r²SCAN run on rhombohedral CaPuO4 in R-3m, rhombohedral, (11-20) face, 3.8-Å-thick slab finished: electron affinity = 3.94 eV
HSE run on cubic NaCrF6 in Fm-3m, cubic, (001) face, 12.2-Å-thick slab (remark: doubtful) finished: electron affinity = 7.76 eV
r²SCAN run on tetragonal ordered LaP0.5As0.5 in P4/mmm, tetragonal, (110) face, 6.0-Å-thick slab finished: electron affinity = 3.36 eV
HSE run on arsenic trioxide, two-dimensional (2D) nanosheet finished: electron affinity = 1.71 eV
r²SCAN run on trigonal TlMnVCl6 in P312, trigonal, (11-20) face, 6.3-Å-thick slab finished: electron affinity = 5.15 eV
HSE12s run on InPO4 in I-4, (100) surface, 7.8 Å film finished: electron affinity = 4.37 eV
sX-LDA run on LiAlP2S6, tellurium at the phosphorus position (Te_P) in a sheet, 1 in every 8 substituted finished: electron affinity = 5.08 eV
GGA-PBEsol run on rhombohedral CdInSbSe in R3m, rhombohedral, (11-20) face, 11.2-Å-thick slab finished: electron affinity = 4.14 eV
rSCAN run on rhombohedral Bi2Sb2Te3 in R-3m, rhombohedral, (11-20) face, 8.7-Å-thick slab finished: electron affinity = 4.23 eV
AM05 run on monoclinic CsMgTlTe2 in C2/m, monoclinic, (010) face, 9.4-Å-thick slab finished: electron affinity = 2.00 eV
r²SCAN run on AcLaS4, (010) film, about 8 Å thick (on the ordered crystal's own axes), with Sc for the outermost Ac finished: electron affinity = 3.55 eV
HSE06+D3 run on monoclinic ordered W0.5Mo0.5S1.5Se0.5 in P2/m, monoclinic, two-dimensional (2D) nanosheet, layer number N = 1 (remark: doubtful) finished: electron affinity = 3.63 eV
LDA run on Pb4SSe3 in C2/m, (010) surface, 10.7 Å film finished: electron affinity = 4.59 eV
vdW-DF2 run on K2MnCl4Br2 in I4/mmm, (101) surface, 22.6 Å film finished: electron affinity = 5.70 eV
GGA-PBEsol run on CuTa2O6 in P-1, (001) surface, 5.9 Å film (remark: not the ground state) finished: electron affinity = 4.01 eV
GGA-PBEsol run on monoclinic Sc2Ga3AlN6 in C2/m, monoclinic, (100) face, 4.5-Å-thick slab finished: electron affinity = 3.04 eV